formula & symmetry & method & result \\
\hline
NiTh(BO$_{3}$)$_{2}$ (10$\bar{1}$4) surface & R$\bar{3}$ & r2SCAN+U & VBM depth below vacuum 6.16 eV \\
Mg$_{7}$Sn$_{9}$F$_{48}$ & R$\bar{3}$ & derived from HSE06, and from the study of self-trapping (r2SCAN, with the carrier's self-interaction removed), with any spin-orbit correction & theoretical energy gap, corrected for any spin-orbit coupling, minus the depth of the self-trapped hole (STH) state measured from the VBM 1.39 eV \\
Mg$_{3}$Rh$_{2}$Pd$_{2}$Bi & P4/nmm & r2SCAN meta-GGA & crystallographic density D$_{x}$ 8.08 g/cm3; E$_{compound}$ − E$_{competing}$ phases 108 meV/atom; cohesive energy per atom 3.76 eV atom⁻¹; density of states at the Fermi level 0.33 per eV per atom \\
NiPdTe3 & P63mc & r2SCAN+rVV10 & theoretical bandgap 0.00 eV \\